Q: What does PBEsol+SOC give for a nitrogen-on-carbon substitution (N_C) (next to 3 Hf and 1 Ta) in trigonal TaHfSi2C4 in P3m1, No. 156 (dopant: N, 25%)?
A: The density of states within about 0.4 eV of the Fermi energy is 0.260 states/eV per atom.

Task: estimate the PBEsol result for monoclinic Sc6Te4S in C2/m, No. 12.
Answer: density of states within about 0.4 eV of the Fermi energy 0.563 states/eV per atom, Hill shear modulus 28.50 GPa, polycrystalline Young's modulus (Hill) 73.59 GPa, frequency of the highest optical mode at Γ in the computed cell 408.0 cm⁻¹, ν_H 0.291 and v_L (polycrystal) 4.359 km/s

Task: estimate the r²SCAN result for a cobalt-on-nickel substitution (Co_Ni) (site 1 of 5) in tetragonal Ni12AgSn3 intermetallic in P4/mmm, No. 123 (dopant: Co, 8.33%).
Answer: density of states within about 0.4 eV of the Fermi energy 0.770 states/eV per atom, spin polarization P close to the Fermi level -35.93 %, net spin magnetic moment per cell 4.097 Bohr magnetons and maximum local spin moment 2.082 Bohr magnetons

Q: What does HSE06 give for tetragonal Ru2PtGa4 intermetallic in I4/mmm, No. 139?
A: The density of states within about 0.4 eV of the Fermi energy is 0.281 states/eV per atom.

Task: estimate the optB88-vdW result for an iron-on-cobalt substitution (Fe_Co) in tetragonal NbCoAl5 intermetallic in P4/mmm, No. 123 (1-in-4 replacement).
Answer: density of states within about 0.4 eV of the Fermi energy 0.493 states/eV per atom

Task: estimate the vdW-DF-cx result for trigonal HfTa2NbN4 (hafnium tantalum niobium nitride) in P3m1, No. 156.
Answer: density of states within about 0.4 eV of the Fermi energy 0.236 states/eV per atom

Task: estimate the PBEsol result for an oxygen-on-fluorine substitution (O_F) in cubic HfTiF6 (hafnium titanium fluoride) in Fm-3m, No. 225 (dopant: O, 4.17%).
Answer: density of states within about 0.4 eV of the Fermi energy 0.425 states/eV per atom, spin polarization P close to the Fermi level 97.63 %, net spin magnetic moment per cell 7 Bohr magnetons and maximum local spin moment 1.282 Bohr magnetons

Q: What does MS-PBEl give for a neutral interstitial oxygen atom (O_i) in tetragonal Ru2SrSiP in I4mm, No. 107 (supercell of 25 atoms)?
A: The density of states within about 0.4 eV of the Fermi energy is 0.355 states/eV per atom.

Q: What does v2-sregTM give for a neutral tantalum vacancy (V_Ta) (next to 6 Se) in trigonal WTaSSe3 in P3m1, No. 156 (supercell of 36 atoms)?
A: The density of states within about 0.4 eV of the Fermi energy is 0.321 states/eV per atom.

Q: What does r²SCAN give for a lithium-on-gallium substitution (Li_Ga) in monoclinic Ca2Cu3Ga2 intermetallic in C2/m, No. 12 (1-in-8 replacement)?
A: The density of states within about 0.4 eV of the Fermi energy is 0.438 states/eV per atom.

Q: What does PBEsol give for a neutral interstitial oxygen atom (O_i) in tetragonal AuSnSb2 (gold tin antimonide) in I-42d, No. 122 (supercell of 32 atoms)?
A: The density of states within about 0.4 eV of the Fermi energy is 0.406 states/eV per atom.

Task: estimate the HSE06 result for cubic TaRhCu4 intermetallic in F-43m, No. 216.
Answer: density of states within about 0.4 eV of the Fermi energy 0.208 states/eV per atom